First-principles data

CoFe4Ni3 [C2, no. 5] by MEAM (force field) (remark: without LO-TO splitting) => highest-frequency Γ mode without LO–TO splitting 286 cm⁻¹
Ga4TeS3 [C2/m], P1 order with 50% unlike pairs by HSE06+D3(BJ) (remark: doubtful: it includes the strain energy of another functional's geometry) => ΔE relative to the Cm configuration -13.57 meV/atom
germanium carbide (GeC) [P3m1, no. 156], at 4 GPa by PBEsol => calculated E_gap 1.86 eV
IrNi5 [P-62m], +0.75% biaxial strain in the (0001) plane by HSE06 => net spin moment 0.79 μB/atom
Ir2PdZn5 [I4/mmm, no. 139] by PBEsol => theoretical density 12.58 g/cm³, mean distance to the closest neighbouring atom 2.628 Å, lattice parameter along the a axis 5.567 Å, cell length c 6.966 Å, mean bond length between the Pd site and its 12 nearest neighbours 2.680 Å
TlIBr6 [R-3m, no. 166] by SevenNet-l3i5 (machine-learned potential) => average volume per atom 39.3 Å3/atom
eriochalcite (H4CuO2Cl2), at 5 GPa by r2SCAN+rVV10 (remark: doubtful) => CBM effective mass 1.92 m0
Hf2TiNi4Ge4 [Immm] by AM05 (remark: doubtful: it includes the strain energy of another functional's geometry) => E_f -0.71 eV per atom
TeSe2 [P-3m1, no. 164] by RPA@r2SCAN => E_f 0.06 eV per atom
PtFe6Ni7 [P4/mmm], at 4.5 GPa by PBEsol => DOS spin polarization near E_F -27.77 %, maximum local spin moment 2.569 μB
gold monosulfide (AuS) [P21/c, no. 14] by PET-OMat-S (machine-learned potential) => average volume per atom 21.5 Å3/atom
Ti3Cu [Pm-3m], +1% biaxial strain in the (110) plane, other dimensions held by WC => calculated E_gap 0.00 eV